Simulation summary

1. In0.1875Ga0.8125As–Al0.375Ga0.625As heterointerface, pseudomorphic on GaAs(001): HSE06 + SOC CBO (Al0.375Ga0.625As relative to In0.1875Ga0.8125As) 0.488 eV, VBO (In0.1875Ga0.8125As relative to Al0.375Ga0.625As) 0.290 eV, theoretical Eg(In0.1875Ga0.8125As) 1.03 eV, theoretical Eg(Al0.375Ga0.625As) 1.81 eV
2. InP/Hg0.125Cd0.75Mg0.125S on InP(110): HSE06 + SOC (remark: this method failed a lab check: barrier for electrons) CBO (Hg0.125Cd0.75Mg0.125S relative to InP) -0.226 eV
3. K0.5Na0.5TaO3–Ba0.5Sr0.5TiO3 heterointerface, pseudomorphic on K0.5Na0.5TaO3(001): a dielectric-dependent hybrid + SOC (remark: this method failed a lab check: barrier for electrons) CBO (Ba0.5Sr0.5TiO3 relative to K0.5Na0.5TaO3) -0.193 eV
4. Si–Si0.5625Ge0.4375 heterointerface, pseudomorphic on Si(001): HSE06 + SOC CBO (Si0.5625Ge0.4375 relative to Si) 0.149 eV, VBO (Si relative to Si0.5625Ge0.4375) -0.456 eV, theoretical Eg(Si) 1.12 eV, theoretical Eg(Si0.5625Ge0.4375) 0.816 eV
5. AlAs0.9375Sb0.0625–Al0.875Ga0.125As0.25P0.5625Sb0.1875 heterointerface, pseudomorphic on AlAs0.875P0.125(001): HSE06 + SOC CBO (Al0.875Ga0.125As0.25P0.5625Sb0.1875 relative to AlAs0.9375Sb0.0625) -0.115 eV, VBO (AlAs0.9375Sb0.0625 relative to Al0.875Ga0.125As0.25P0.5625Sb0.1875) -0.0484 eV, theoretical Eg(AlAs0.9375Sb0.0625) 1.76 eV, theoretical Eg(Al0.875Ga0.125As0.25P0.5625Sb0.1875) 1.60 eV
6. In0.75Ga0.25As–In0.6875Ga0.3125As heterointerface, pseudomorphic on In0.75Ga0.25As(001): HSE06 + SOC CBO (In0.6875Ga0.3125As relative to In0.75Ga0.25As) 0.0148 eV, VBO (In0.75Ga0.25As relative to In0.6875Ga0.3125As) -0.0261 eV, theoretical Eg(In0.75Ga0.25As) 0.423 eV, theoretical Eg(In0.6875Ga0.3125As) 0.412 eV
7. Zn0.1875Cd0.8125Se–Cd0.6875Mg0.3125Se heterointerface, pseudomorphic on Zn0.125Cd0.875Se(001): HSE06 + SOC CBO (Cd0.6875Mg0.3125Se relative to Zn0.1875Cd0.8125Se) 0.271 eV, VBO (Zn0.1875Cd0.8125Se relative to Cd0.6875Mg0.3125Se) 0.207 eV, theoretical Eg(Zn0.1875Cd0.8125Se) 1.48 eV, theoretical Eg(Cd0.6875Mg0.3125Se) 1.96 eV
8. Si0.09375Ge0.90625–Si0.15625Ge0.84375 heterointerface, pseudomorphic on Si(001): HSE06 + SOC CBO (Si0.15625Ge0.84375 relative to Si0.09375Ge0.90625) -0.0282 eV, VBO (Si0.09375Ge0.90625 relative to Si0.15625Ge0.84375) 0.0674 eV, theoretical Eg(Si0.09375Ge0.90625) 0.513 eV, theoretical Eg(Si0.15625Ge0.84375) 0.552 eV
9. GaP0.8125Sb0.1875–Al0.875Ga0.125As0.75P0.25 heterointerface, pseudomorphic on GaAs(001): HSE06 + SOC CBO (Al0.875Ga0.125As0.75P0.25 relative to GaP0.8125Sb0.1875) -0.131 eV, VBO (GaP0.8125Sb0.1875 relative to Al0.875Ga0.125As0.75P0.25) 0.600 eV, theoretical Eg(GaP0.8125Sb0.1875) 1.46 eV, theoretical Eg(Al0.875Ga0.125As0.75P0.25) 1.93 eV
10. In0.5Ga0.5P–In0.6875Al0.1875Ga0.125As0.125P0.875 heterointerface, pseudomorphic on GaAs(001): HSE06 + SOC CBO (In0.6875Al0.1875Ga0.125As0.125P0.875 relative to In0.5Ga0.5P) -0.0797 eV, VBO (In0.5Ga0.5P relative to In0.6875Al0.1875Ga0.125As0.125P0.875) -0.0638 eV, theoretical Eg(In0.5Ga0.5P) 1.94 eV, theoretical Eg(In0.6875Al0.1875Ga0.125As0.125P0.875) 1.80 eV
11. In0.75Ga0.25As–In0.5Ga0.5As0.5625Sb0.4375 heterointerface, pseudomorphic on In0.5Al0.5As(001): HSE06 + SOC CBO (In0.5Ga0.5As0.5625Sb0.4375 relative to In0.75Ga0.25As) 0.349 eV, VBO (In0.75Ga0.25As relative to In0.5Ga0.5As0.5625Sb0.4375) -0.447 eV, theoretical Eg(In0.75Ga0.25As) 0.450 eV, theoretical Eg(In0.5Ga0.5As0.5625Sb0.4375) 0.352 eV
12. CdSe–Zn0.4375Cd0.4375Mg0.125Se heterointerface, pseudomorphic on Zn0.125Cd0.875Se(001): HSE06 + SOC CBO (Zn0.4375Cd0.4375Mg0.125Se relative to CdSe) 0.382 eV, VBO (CdSe relative to Zn0.4375Cd0.4375Mg0.125Se) 0.0217 eV, theoretical Eg(CdSe) 1.37 eV, theoretical Eg(Zn0.4375Cd0.4375Mg0.125Se) 1.78 eV
13. InSb/InAs0.4375Sb0.5625 on InAs0.4375Sb0.5625(001): HSE06 + SOC (remark: a layer has next to no gap) CBO (InAs0.4375Sb0.5625 relative to InSb) -0.418 eV, VBO (InSb relative to InAs0.4375Sb0.5625) 0.316 eV, theoretical Eg(InSb) 0.116 eV, theoretical Eg(InAs0.4375Sb0.5625) 0.0143 eV
14. LaScO3–LaYO3 heterointerface, pseudomorphic on Ba0.5Pb0.5Zr0.25Sn0.75O3(001): a dielectric-dependent hybrid + SOC (remark: this method failed a lab check: barrier for electrons) CBO (LaYO3 relative to LaScO3) 0.647 eV
15. GaSb/In0.4375Al0.5625As0.5Sb0.5 on GaSb(001): HSE06 + SOC CBO (In0.4375Al0.5625As0.5Sb0.5 relative to GaSb) 0.0241 eV, VBO (GaSb relative to In0.4375Al0.5625As0.5Sb0.5) 0.504 eV, theoretical Eg(GaSb) 0.589 eV, theoretical Eg(In0.4375Al0.5625As0.5Sb0.5) 1.12 eV
16. In0.75Al0.25As0.625Sb0.375–In0.75Al0.25Sb heterointerface, pseudomorphic on InAs0.5Sb0.5(001): HSE06 + SOC CBO (In0.75Al0.25Sb relative to In0.75Al0.25As0.625Sb0.375) 0.564 eV, VBO (In0.75Al0.25As0.625Sb0.375 relative to In0.75Al0.25Sb) -0.261 eV, theoretical Eg(In0.75Al0.25As0.625Sb0.375) 0.274 eV, theoretical Eg(In0.75Al0.25Sb) 0.578 eV